formula; symmetry; system; functional; remark; result
Sr2Ti3O8; C2/m; -; HSE06; -; static dielectric constant κ 86.3
As2Ca2CuO8; C2/m; -; r2SCAN+U; -; "crystallographic density Dx 3.87 g/cm3; energy above the convex hull of competing phases 37 meV atom⁻¹"
AsRuTe; P21/c; -; DD-r2SCANH with spin-orbit coupling; -; difference between the lowest direct and fundamental band gaps (E_dir − Eg) in DD-r2SCANH 0.30 eV
OSn2Ti6; I4/mmm; -; r2SCAN, for the best-conducting or the mean polarisation; above a zero of ε1 at 0.35 eV that is too damped to count; energy of the lowest-lying plasmon mode for the most conducting or the mean polarization 8.57 eV
GeMg2Ni2; Immm; -; r²SCAN; -; "crystallographic density Dx 5.25 g/cm3; energy above the convex hull of competing phases 57 meV atom⁻¹; cohesive energy Ec 3.62 eV per atom; electronic density of states at the Fermi level N(EF) 0.33 per eV per atom"
2H-stannic sulfide; -; -; r2SCAN+rVV10; -; "interband spacing to the next-higher band at the electron band edge 3.42 eV; minimum energy spacing between the highest and second-highest valence bands near the band edge 0.02 eV; hole effective mass in the lightest direction 0.49 m_0; maximum eigenvalue of the hole effective-mass tensor 3.63 m_0; abs(Ev↑ − Ev↓) 0.00 eV; energy separation to the next band at the valence band maximum 0.41 eV"
magnesium germanium diarsenide; I-42d; (110)-oriented surface; r2SCAN+rVV10; -; surface energy per unit area 0.79 J m⁻²
MoSe16W7; P-6m2; -; a photodiode's simulation (drift-diffusion, with HSE06's gap and carriers and r2SCAN+rVV10's spectrum); -; product of 3 dB bandwidth and QE 0.00 GHz
As3OSr3Ta; Pnma; -; r2SCAN+rVV10; -; "a-axis lattice thermal conductivity at 300 K (r2SCAN, phonon BTE) 4.30 W/(m K); b-axis lattice thermal conductivity at 300 K from the Boltzmann transport equation with r2SCAN 3.92 W/(m K); c-axis lattice thermal conductivity at 300 K from the Boltzmann transport equation with r2SCAN 2.31 W/(m K); phonon MFP at 50% of cumulative κL at 300 K from the Boltzmann transport equation with r2SCAN 34.5 nm; lattice contribution to the thermal conductivity at 300 K (directional average, single isotope per element, r2SCAN + BTE) 3.53 W/(m K); τ_4ph⁻¹/τ_tot⁻¹ for heat-carrying modes (r2SCAN-BTE, T = 300 K) 5.8 %"
La6Ir2O; P21/c; -; r2SCAN, from the optical spectrum; -; intraband plasma energy ħω_p 1.62 eV
MnO4Sc2; Fd-3m; -; r2SCAN+U, at 300 K with vibrations; -; atomic volume at 300 K with phonon contributions (r2SCAN+U) 12.47 Å^3/atom
FSTb; P4/nmm; -; r²SCAN; -; "highest AO figure of merit for longitudinal acoustic waves 4.47 10⁻¹⁵ s³/kg; maximum Brillouin figure of merit n⁷p²/(ρv) 196.8 10⁻⁹ m² s/kg; pressure dependence of the mean index of refraction d⟨n⟩/dP 3.45 10⁻³ per GPa; stress-optical constant C_max 6.58 per TPa"